DFT results

When Mg3Al2As4 (#111) is calculated with r2SCAN, the volume is 23.2 Å³ per atom.